Calculated properties

ordered ZnS0.8Se0.2 in Imm2, #44 by DFT-PBEsol => electron band mass 0.15 m_0